strontium pyrotantalate [C2/m, no. 12]; DFT (r2SCAN) (remark: doubtful); harmonic mean of the directional hole effective masses: 1.753 m_e
CuPd₂Mg [P4/mmm, no. 123], neutral Pd vacancy, 32-atom simulation cell, with respect to the elemental phases; DFT (PBEsol); E_f: 1.53 eV
Cu₅Ni [P3̄m1, no. 164]; DFT (r2SCAN); magnetic moment per atom: 0.06 μ_B/atom
Rb₅KBr₆ [Cm, no. 8]; PET-OMAD-S+D3(BJ) (machine-learned potential); isotropic shear modulus μ (Hill approximation): 6.66 GPa; isotropic Young's modulus in the Voigt–Reuss–Hill (VRH) scheme: 17.62 GPa; maximum zone-centre vibrational frequency of the computational cell: 126.6 cm-1; mixing energy relative to RbBr and KBr in the R3m structure: 0.478 meV per atom; VRH Poisson's ratio: 0.324; polycrystalline longitudinal elastic wave velocity vl: 2.679 km s⁻¹
AlAu₃Y₄ [Pmm2, no. 25], neutral Au antisite on the Y site (next to 4 Al and 3 Au), 32-atom simulation cell, with respect to the elemental phases; MS0 (remark: doubtful: it includes the strain energy of another functional's geometry); E_f: 0.43 eV
UMn4P2 [P42/mnm], neutral U vacancy, 28-atom cell, from the pure elements; MS-PBEl (remark: doubtful: it includes the strain energy of another functional's geometry); E_f: 1.85 eV
Pt₂Si₃ [P6₃/mmc, no. 194]; rMS-RPBEl; density of states within about 0.4 eV of the Fermi energy: 0.267 states/eV per atom
YGe₂NbO₆ [Amm2, no. 38]; hybrid DFT (HSE06); atomic volume: 15.2 Å^3/atom